SrZnSi (P63/mmc); r2SCAN; majority-minus-minority spin polarisation of the current: 0.0 %